the gas-phase dissociative ionization e⁻ + n-C3F7OCH3 → C2F5⁺ + CH3OCF2 + 2 e⁻ (parent molecule: heptafluoropropyl methyl ether) was studied in ωB97M-V//ωB97X-D3(BJ), where its thermochemical threshold energy at 0 K equals 13.12 eV.